Simulation summary

When scission of chemisorbed RuH₂(PF₃)₂ into adsorbed RuH(PF₃)₂ and adsorbed H on CsCl-type RuSi(110) with Ru/Si termination is calculated with r²SCAN+rVV10//rev-vdW-DF2 (remark: this method puts whole depositions too far uphill), the ΔEr (each adsorbed species calculated separately) is 0.13 eV.
When the reaction SiF2CH3* → CH3* + SiF2* on Ru(0001) is calculated with optB88-vdW//rev-vdW-DF2 (remark: the same calculation in rev-vdW-DF2 missed its lab check), the activation energy from the adsorbed reactant is 0.36 eV.
When interstitial H at the perfect basal screw dislocation in AlN (P63mc) (Burgers vector 1/3⟨11-20⟩, line along ⟨11-20⟩, core structure: shuffle set, in the middle of a six-membered ring, one defect per 12.4 Å of line) is calculated with r2SCAN (remark: this method missed its lab check in Si), the Eb to the dislocation (q = +1, Eb > 0 attractive) is 1.20 eV, the Eb to the dislocation (q = 0, Eb > 0 attractive) is 1.44 eV and the Eb to the dislocation (q = -1, Eb > 0 attractive) is 0.30 eV.
We ran PBEsol on Mg,Ta-codoped polar orthorhombic ZrO₂ (Pca2₁) with 3.12% Mg and 6.25% Ta on the cation sites (unstressed, disorder represented by a single Zr₂₉Ta₂MgO₆₄ quasirandom cell) (remark: not checked against measurements) and found that its lattice constant a is 5.248 Å, its b-axis lattice constant is 5.035 Å and its lattice parameter c is 5.060 Å.